Q: What does PBE give for the (100) surface of orthorhombic Rb₂S₃ (Cmc2₁, orthorhombic) (thickness t = 7.4 Å)?
A: The ionization energy is 4.4 eV.

Experiment gives CdTe (F-43m) an ionisation energy of 5.9 eV (sum of gap and electron affinity).
Task: estimate the r2SCAN+D4 result for the (10-10) surface of wurtzite CdTe (P63mc) (12.1 Å film).
Answer: ionization energy 5.5 eV

Q: What does LDA give for a sheet of Sc2Ge2Se5 (P-3m1) (2 layers)?
A: The ionization energy is 6.0 eV.

Q: What does LDA give for a 2D sheet of tetragonal SnPb₃O₄ (I4mm, tetragonal) (2-layer stack) (remark: doubtful)?
A: The ionization energy is 5.0 eV.